First-principles data

r2SCAN+rVV10 gives Bi2P4O13 [C2/c] a bulk modulus of 55 GPa.